DFT results

Compound & Space group & Functional & Result \\
\hline
HfZrTiNi$_{3}$PdAs$_{4}$ & Pm & r2SCAN & NN Ni–As separation 2.32 Å; NN Pd–As separation 2.49 Å; NN Zr–As separation 2.61 Å; NN Ti–As separation 2.65 Å; NN Hf–As separation 2.69 Å \\
Cr$_{2}$Ti$_{3}$Sb(PO$_{4}$)$_{6}$ & P1 & r2SCAN+U & NN P–O separation 1.50 Å; NN Ti–O separation 1.84 Å; NN Cr–O separation 2.03 Å; NN Sb–O separation 2.06 Å \\
C24H38N6O4P2PdS4 & P-1 & r2SCAN+rVV10 & NN N–H separation 1.02 Å; NN H–C separation 1.08 Å; NN N–C separation 1.30 Å; NN C–O separation 1.47 Å; NN P–O separation 1.57 Å; NN C–S separation 1.74 Å \\
C5H8O3 & C2/c & r2SCAN+rVV10 & NN C–H separation 1.09 Å; NN C–O separation 1.21 Å \\
KNaPa$_{2}$O$_{6}$ & R3 & r2SCAN & NN Pa–O separation 2.17 Å; NN Na–O separation 2.54 Å; NN K–O separation 2.68 Å \\
PuAuBi$_{2}$ & P4/nmm & r2SCAN+rVV10 & NN Au–Bi separation 2.97 Å; NN Pu–Au separation 3.25 Å; distance between nearest bismuth atoms 3.26 Å \\
C2H7NO3S & P21/c & r2SCAN+rVV10 & NN H–N separation 1.02 Å; NN C–H separation 1.09 Å; NN O–S separation 1.46 Å \\
Nb$_{14}$WGe & Cmmm & r2SCAN & NN Nb–W separation 2.79 Å; NN Nb–Ge separation 2.82 Å; distance between nearest niobium atoms 2.82 Å \\
Ba$_{2}$ScTaS$_{6}$ & P2$_{1}$/c & r2SCAN & NN Ta–S separation 2.44 Å; NN Sc–S separation 2.55 Å; NN Ba–S separation 3.16 Å \\
C$_{15}$H$_{11}$MnN$_{12}$ & P$\bar{1}$ & r2SCAN+rVV10 & NN C–H separation 1.08 Å; distance between nearest nitrogen atoms 1.15 Å; NN C–N separation 1.33 Å; NN Mn–N separation 1.96 Å \\
Ca2PdP3 & Fmmm & r2SCAN & distance between nearest phosphorus atoms 2.18 Å; NN Pd–P separation 2.33 Å; NN Ca–P separation 2.80 Å \\
LiBr·2H$_{2}$O & P2$_{1}$/c & r2SCAN+rVV10 & NN O–H separation 0.97 Å; NN Li–O separation 2.05 Å; NN H–Br separation 2.25 Å \\
Ba$_{3}$SrAs$_{2}$N & Immm & r2SCAN+rVV10 & NN Ba–N separation 2.47 Å; NN Sr–N separation 2.56 Å; NN Ba–As separation 3.34 Å \\
CeEuO$_{2}$Br$_{2}$ & P4mm & r2SCAN+rVV10 & NN Ce–O separation 2.26 Å; NN Eu–O separation 2.39 Å; NN Eu–Br separation 3.16 Å; NN Ce–Br separation 3.26 Å \\
ZrTi6Sn4 & R-3m & r2SCAN & distance between nearest titanium atoms 2.79 Å; NN Ti–Sn separation 2.85 Å; NN Zr–Sn separation 2.85 Å \\
Y$_{3}$Ni$_{4}$In$_{4}$ & Immm & r2SCAN & NN Ni–In separation 2.61 Å; NN Y–Ni separation 2.91 Å \\
Y6SiTe3S2 & C2/m & r2SCAN+rVV10 & NN Y–Si separation 2.78 Å; NN Y–S separation 2.80 Å; NN Y–Te separation 3.11 Å \\
Ba$_{5}$IrBr$_{5}$ & C2/m & r2SCAN+rVV10 & NN Ba–Ir separation 2.83 Å; NN Ba–Br separation 3.27 Å \\
NaTl$_{3}$Be$_{2}$Cl$_{8}$ & P$\bar{3}$m1 & r2SCAN+rVV10 & NN Be–Cl separation 1.97 Å; NN Na–Cl separation 2.68 Å; NN Tl–Cl separation 2.99 Å \\
V3FeRh4 & Pmc21 & r2SCAN & NN V–Fe separation 2.40 Å; distance between nearest vanadium atoms 2.50 Å; NN V–Rh separation 2.59 Å \\
Hf$_{3}$NiRu$_{2}$ & P4/mmm & r2SCAN & NN Hf–Ni separation 2.76 Å; NN Hf–Ru separation 2.79 Å \\
Ca2Cu4Sn3Ge & P-4m2 & r2SCAN & NN Cu–Sn separation 2.54 Å; NN Cu–Ge separation 2.58 Å; NN Ca–Sn separation 3.31 Å \\
RbCdRuBr$_{6}$ & C2 & r2SCAN+rVV10 & NN Ru–Br separation 2.50 Å; NN Cd–Br separation 2.73 Å; NN Rb–Br separation 3.27 Å \\
CaMg$_{3}$ & Cmcm & r2SCAN & distance between nearest magnesium atoms 3.24 Å; NN Ca–Mg separation 3.36 Å \\
Cs2Li2SiSe4 & P-1 & r2SCAN+rVV10 & NN Si–Se separation 2.23 Å; NN Li–Se separation 2.48 Å; NN Cs–Se separation 3.52 Å \\
silicon (Si) & P2$_{1}$/m & r2SCAN & distance between nearest silicon atoms 2.33 Å \\
Ta$_{4}$CoAs & I422 & r2SCAN & NN Co–As separation 2.50 Å; NN Ta–Co separation 2.64 Å \\
Ca$_{6}$LaZn$_{2}$ & C2/m & r2SCAN & NN Ca–Zn separation 3.11 Å; NN La–Zn separation 3.31 Å \\
Sr$_{2}$Ga$_{3}$ & Cmcm & r2SCAN & distance between nearest gallium atoms 2.49 Å; NN Sr–Ga separation 3.31 Å \\
PmDyO$_{2}$Se & P2$_{1}$/m & r2SCAN & NN Dy–O separation 2.20 Å; NN Pm–O separation 2.29 Å; NN Dy–Se separation 2.97 Å \\
TlMo$_{3}$Se$_{3}$ & P6$_{3}$/m & r2SCAN+rVV10 & NN Mo–Se separation 2.62 Å; NN Tl–Se separation 3.41 Å \\
Rb5AlMo4O16 & P1 & r2SCAN & NN Mo–O separation 1.70 Å; NN Al–O separation 1.73 Å; NN Rb–O separation 2.71 Å \\